Simulation summary

Th5Pb4 [P63/mcm] | DFT (r2SCAN) | unscreened Drude plasma frequency ħω_p: 2.74 eV | smallest eigenvalue of the unscreened plasma frequency tensor: 1.97 eV | lowest plasmon energy ħω_pl: 14.32 eV | solar absorptance αs (opaque): 42 % | light transmittance τv of a 10 nm layer: 20 % | width of the photon-energy range with hyperbolic dispersion: 0.00 eV
Sc₆IrCu₂ intermetallic [Immm, orthorhombic] | DFT (r2SCAN) | CIELAB lightness: 79 | a* value: -2 | CIELAB b* (+ yellow, − blue): 8 | chroma (C*ab): 8
C₉H₂₄Cl₂N₂O [P1̄, triclinic] | r2SCAN+rVV10 | computed minimum direct band gap: 5.98 eV
ErV₂Al₂₀ intermetallic [Fd3̄m, cubic] | DFT (r2SCAN) | B0: 102 GPa
magnesium rhodium zinc silicide MgRh₄Zn₂Si [P4/mmm, tetragonal] | DFT (r2SCAN) | mean imaginary part of the interband dielectric function from 800 to 2500 nm: 19
FeNi2ZnN [P4/mmm] | DFT (r2SCAN) | density of states at the Fermi level: 0.37 per eV per atom
Ni₇SiAs₂P₂ [I4/mmm, tetragonal] | DFT (r2SCAN) | width of the photon-energy range with hyperbolic dispersion: 0.25 eV | mean imaginary part of the interband dielectric function from 800 to 2500 nm: 45
CaY intermetallic [P3m1, trigonal] | DFT (r2SCAN) | net magnetization: 0.00 μB/atom